rev-vdW-DF2 run on the reaction Ru(C6H6)(tmm)(g) + 4 CH3CH(CH3)OH(g) → Ru(s) + 4 CH3C(CH3)O(g) + 5 C2H4(g), tmm: trimethylenemethane (remark: this method missed its lab check, putting depositions too far uphill) finished: reaction energy (electronic) = 2.46 eV, reaction free energy at 200 °C with each gas at 1 bar = -1.64 eV, reaction free energy at 300 °C with each gas at 1 bar = -2.39 eV, reaction free energy at 400 °C with each gas at 1 bar = -3.14 eV
r2SCAN+rVV10//rev-vdW-DF2 run on reaction Mo((CH3)3CN)2(N(CH3)2)2(g) + 6 HCHO(g) → Mo(s) + 4 C2H2(g) + 4 HCN(g) + 6 CO(g) + 15 H2(g) (remark: this method missed its lab check, putting depositions too far uphill) finished: reaction energy (electronic) = 24.75 eV, reaction free energy at 200 °C with each gas at 1 bar = 6.79 eV, reaction free energy at 300 °C with each gas at 1 bar = 3.80 eV, reaction free energy at 400 °C with each gas at 1 bar = 0.77 eV
RPBE//rev-vdW-DF2 run on reaction RhCl(PF3)2(g) + O2(g) → Rh(s) + 2 POF3(g) + 1/2 Cl2(g) (remark: this method missed its lab check, putting depositions too far uphill) finished: reaction energy (electronic) = -4.15 eV, reaction free energy at 200 °C with each gas at 1 bar = -4.24 eV, reaction free energy at 300 °C with each gas at 1 bar = -4.26 eV, reaction free energy at 400 °C with each gas at 1 bar = -4.27 eV
rev-vdW-DF2 run on reaction Ir(MeCp)(cod)(g) + 14 NH3(g) → Ir(s) + 14 HCN(g) + 47/2 H2(g), cod: 1,5-cyclooctadiene (remark: this method missed its lab check, putting depositions too far uphill) finished: reaction energy (electronic) = 30.16 eV, reaction free energy at 200 °C with each gas at 1 bar = 10.06 eV, reaction free energy at 300 °C with each gas at 1 bar = 7.01 eV, reaction free energy at 400 °C with each gas at 1 bar = 3.89 eV
rev-vdW-DF2 run on reaction 2 Ni(acac)2(g) + 7 Al(CH3)3(g) + 4 H2(g) → Ni2Al3(s) + 4 AlH2(acac)(g) + 21 CH3(g), acac: acetylacetonate (remark: this method missed its lab check, putting depositions too far uphill) finished: reaction energy (electronic) = 29.10 eV, reaction free energy at 200 °C with each gas at 1 bar = 19.29 eV, reaction free energy at 300 °C with each gas at 1 bar = 17.62 eV, reaction free energy at 400 °C with each gas at 1 bar = 15.98 eV
rev-vdW-DF2 run on reaction 2 Ni(CH2CHCH2)Cp(g) + SiH4(g) → Ni2Si(s) + 2 CpH(g) + 2 CH3CHCH2(g) (remark: this method missed its lab check, putting depositions too far uphill) finished: reaction energy (electronic) = -3.78 eV, reaction free energy at 200 °C with each gas at 1 bar = -4.39 eV, reaction free energy at 300 °C with each gas at 1 bar = -4.57 eV, reaction free energy at 400 °C with each gas at 1 bar = -4.74 eV
rev-vdW-DF2 run on reaction Mo(N(CH3)2)4(g) + 2 SiH3CH3(g) → MoSi2(s) + 2 HN(CH3)2(g) + 2 CH3NCH2(g) + 2 H2(g) + 2 CH4(g) (remark: this method missed its lab check, putting depositions too far uphill) finished: reaction energy (electronic) = -1.50 eV, reaction free energy at 200 °C with each gas at 1 bar = -4.70 eV, reaction free energy at 300 °C with each gas at 1 bar = -5.34 eV, reaction free energy at 400 °C with each gas at 1 bar = -5.97 eV
RPBE//rev-vdW-DF2 run on reaction 3 Rh(Me-amd)(CO)2(g) + 4 SiH4(g) → Rh3Si4(s) + 3 CH3NCCH2(g) + 3 HCN(g) + 6 CO(g) + 25/2 H2(g), Me-amd: N,N'-dimethylacetamidinate (remark: this method missed its lab check, putting depositions too far uphill) finished: reaction energy (electronic) = 7.75 eV, reaction free energy at 200 °C with each gas at 1 bar = -5.16 eV, reaction free energy at 300 °C with each gas at 1 bar = -7.43 eV, reaction free energy at 400 °C with each gas at 1 bar = -9.74 eV
rev-vdW-DF2 run on reaction Al(N(CH3)2)3(g) + IrF6(g) + 3/2 H2(g) → IrAl(s) + 3 CH3NCH2(g) + 6 HF(g) (remark: this method missed its lab check, putting depositions too far uphill) finished: reaction energy (electronic) = -3.50 eV, reaction free energy at 200 °C with each gas at 1 bar = -7.71 eV, reaction free energy at 300 °C with each gas at 1 bar = -8.55 eV, reaction free energy at 400 °C with each gas at 1 bar = -9.40 eV
rev-vdW-DF2 run on reaction Co(acac)3(g) + 15/2 H2(g) → Co(s) + 6 CO(g) + 9 CH4(g), acac: acetylacetonate (remark: this method missed its lab check, putting depositions too far uphill) finished: reaction energy (electronic) = 0.55 eV, reaction free energy at 200 °C with each gas at 1 bar = -4.63 eV, reaction free energy at 300 °C with each gas at 1 bar = -5.77 eV, reaction free energy at 400 °C with each gas at 1 bar = -6.87 eV
RPBE//rev-vdW-DF2 run on reaction NiCp2(g) + SiH3N(CH3)2(g) → NiSi(s) + 2 CpH(g) + CH3NCH2(g) + H2(g) (remark: this method missed its lab check, putting depositions too far uphill) finished: reaction energy (electronic) = -0.70 eV, reaction free energy at 200 °C with each gas at 1 bar = -2.04 eV, reaction free energy at 300 °C with each gas at 1 bar = -2.30 eV, reaction free energy at 400 °C with each gas at 1 bar = -2.56 eV
optB88-vdW//rev-vdW-DF2 run on reaction 9/2 Mo3Si(s) + Mo(CO)6(g) → 1/2 Mo5Si3(s) + 6 Mo2C(s) + 3 SiO2(s) (remark: this method missed its lab check, putting depositions too far uphill) finished: reaction energy (electronic) = -16.72 eV, reaction free energy at 200 °C with each gas at 1 bar = -14.96 eV, reaction free energy at 300 °C with each gas at 1 bar = -14.59 eV, reaction free energy at 400 °C with each gas at 1 bar = -14.21 eV
optB88-vdW//rev-vdW-DF2 run on reaction WO2Cl2(g) + 5/3 Si3H8(g) → WSi2(s) + SiCl2(g) + 2 SiO(g) + 20/3 H2(g) (remark: this method missed its lab check, putting depositions too far uphill) finished: reaction energy (electronic) = 2.10 eV, reaction free energy at 200 °C with each gas at 1 bar = -1.99 eV, reaction free energy at 300 °C with each gas at 1 bar = -2.76 eV, reaction free energy at 400 °C with each gas at 1 bar = -3.53 eV
optB88-vdW//rev-vdW-DF2 run on reaction Ru(C6H6)(chd)(g) + Al(CH3)3(g) → RuAl(s) + chd(g) + 25/21 C6H6(g) + 3/14 H2(g) + 13/7 CH4(g), chd: 1,3-cyclohexadiene (remark: this method missed its lab check, putting depositions too far uphill) finished: reaction energy (electronic) = -2.87 eV, reaction free energy at 200 °C with each gas at 1 bar = -4.04 eV, reaction free energy at 300 °C with each gas at 1 bar = -4.27 eV, reaction free energy at 400 °C with each gas at 1 bar = -4.50 eV
r2SCAN+rVV10//rev-vdW-DF2 run on reaction 2 RuH2(PF3)4(g) + 3 SiHCl3(g) + H2(g) → Ru2Si3(s) + 8 PF3(g) + 9 HCl(g) (remark: this method missed its lab check, putting depositions too far uphill) finished: reaction energy (electronic) = 10.31 eV, reaction free energy at 200 °C with each gas at 1 bar = 2.00 eV, reaction free energy at 300 °C with each gas at 1 bar = 0.40 eV, reaction free energy at 400 °C with each gas at 1 bar = -1.17 eV
optB88-vdW//rev-vdW-DF2 run on reaction Cu(dmap)2(g) + 4 [AlH(CH3)2]2(g) → CuAl2(s) + 2 Al(dmap)(CH3)2(g) + 4 Al(CH3)3(g) + 4 H2(g), dmap: 1-dimethylamino-2-propoxide (remark: this method missed its lab check, putting depositions too far uphill) finished: reaction energy (electronic) = -2.30 eV, reaction free energy at 200 °C with each gas at 1 bar = -5.72 eV, reaction free energy at 300 °C with each gas at 1 bar = -6.37 eV, reaction free energy at 400 °C with each gas at 1 bar = -7.04 eV